First-principles data

With PW91, we obtain for the (10-10) In5AlN6 surface (#157) (slab thickness = 5.2 Å) (remark: doubtful: it includes the strain energy of another functional's geometry) a surface energy of 1.48 J/m². Calculations on the (100) MnP-type PdSi surface (#62) (slab thickness = 8.3 Å) with PBE (remark: doubtful: it includes the strain energy of another functional's geometry) yield a surface energy of 1.48 J/m². Calculations on the (110) AgCoAl surface (#107) (slab thickness = 10.2 Å) with MACE-MPA-0 (machine-learned potential) yield a surface energy of 1.39 J/m². Calculations on the (010) surface of MgZn3O4 (Amm2) (11.9 Å film) with PET-OMat-S+D3(BJ) (machine-learned potential) yield a surface energy of 2.79 J/m². Calculations on the (001) rutile-type RuO2 surface (slab thickness = 4.6 Å) with PBEsol yield a surface energy of 2.31 J/m². Calculations on the (11-20) surface of theta-TaN (P-6m2) (10.2 Å film) with PET-MAD-S 1.6 (machine-learned potential) yield a surface energy of 3.33 J/m². With PET-MAD-S 1.6 (machine-learned potential), we obtain for the (10-11) α-Zr surface (#194) (slab thickness = 19.7 Å) a surface energy of 1.78 J/m². Experiment gives Zr (α (hcp), P63/mmc) a mean surface energy of 1.9 J/m². Calculations on the (11-20) surface of GaAlPSb (P3m1) (8.2 Å film) with LAK (remark: doubtful: it includes the strain energy of another functional's geometry) yield a surface energy of 0.47 J/m². Calculations on the (110) surface of Ti2NbN3 (I4/mmm) (8.6 Å film) with PET-OMat-S (machine-learned potential) yield a surface energy of 0.90 J/m². With LDA, we obtain for the (100) surface of γ-TiCu (P4/nmm) (7.8 Å film) a surface energy of 2.71 J/m². Calculations on the (11-20) GaAlNP surface (#160) (slab thickness = 5.3 Å) with MACE-MPA-0 (machine-learned potential) yield a surface energy of 0.73 J/m². With PBE, we obtain for the (11-20) BaMg2P2 surface (#164) (slab thickness = 13.2 Å) a surface energy of 0.72 J/m². Calculations on the (110) surface of SrCaSbI (P4/mmm) (6.6 Å film) with PBE+D3(BJ) (remark: doubtful: it includes the strain energy of another functional's geometry) yield a surface energy of 0.38 J/m². With r2SCAN, we obtain for the (11-20) Mo3CrN4 surface (#187) (slab thickness = 4.2 Å) (remark: doubtful: it includes the strain energy of another functional's geometry) a surface energy of 2.46 J/m². With PBEsol, we obtain for the (110) ordered Hf0.5Ti0.5GeSi surface (#22) (slab thickness = 8.6 Å) a surface energy of 2.14 J/m². Calculations on the (100) In2PBr surface (#31) (slab thickness = 8.3 Å) with PBEsol yield a surface energy of 0.13 J/m². Calculations on the (100) surface of ZrTaIr2Si2 (Pmn21) (7.7 Å film) with PBEsol yield a surface energy of 2.92 J/m². Calculations on the (111) LuIn3 surface (#221) (slab thickness = 7.8 Å) with revPBE+D3(BJ) (remark: doubtful: it includes the strain energy of another functional's geometry) yield a surface energy of 1.17 J/m². With PBEsol, we obtain for the (11-20) surface of HfZr (P-6m2) (9.5 Å film) a surface energy of 1.92 J/m². Calculations on the (101) Zr2Ni surface (#140) (slab thickness = 4.0 Å) with PBEsol yield a surface energy of 1.93 J/m². Calculations on the (110) RuCoNiGe6 surface (#44) (slab thickness = 9.8 Å) with rev-vdW-DF2 (remark: doubtful: it includes the strain energy of another functional's geometry) yield a surface energy of 0.95 J/m². Calculations on the (010) Ta2O5 surface (#59) (slab thickness = 6.5 Å) with AM05 (remark: doubtful: it includes the strain energy of another functional's geometry) yield a surface energy of 0.74 J/m². Calculations on the (100) surface of TiSiO4 (Cmmm) (6.2 Å film) with PBE (remark: doubtful: it includes the strain energy of another functional's geometry) yield a surface energy of 0.34 J/m². Calculations on the (001) α-Ti3O5 surface (slab thickness = 5.0 Å) with PET-OMat-S (machine-learned potential) yield a surface energy of 0.95 J/m². With PET-OMat-S (machine-learned potential), we obtain for the (110) HfZrCrN3 surface (#107) (slab thickness = 9.0 Å) a surface energy of 1.01 J/m². With PBEsol, we obtain for the (10-11) Ir4Cd surface (#166) (slab thickness = 4.7 Å) a surface energy of 2.43 J/m². Calculations on the (001) δ′-Ti2N surface (#141) (slab thickness = 8.8 Å) with r2SCAN (remark: doubtful: it includes the strain energy of another functional's geometry) yield a surface energy of 2.02 J/m². With PBEsol, we obtain for the (100) orthorhombic LaInO3 surface (slab thickness = 11.9 Å) a surface energy of 1.06 J/m². Calculations on the (001) ScGaO3 surface (#62) (slab thickness = 10.0 Å) with r2SCAN yield a surface energy of 1.71 J/m². Calculations on the (100) surface of Zn3S2Se (Imm2) (9.6 Å film) with Stillinger-Weber (force field) yield a surface energy of 1.08 J/m². Calculations on the (11-20) BaAu2 surface (#191) (slab thickness = 7.2 Å) with PBEsol yield a surface energy of 0.74 J/m². Calculations on the (111) Mo surface (slab thickness = 3.6 Å) with PET-MAD-S 1.6 (machine-learned potential) yield a surface energy of 3.22 J/m². In experiments on Mo (Im-3m), the mean surface energy is 1.96 J/m² (solid-vapor, at the melting point).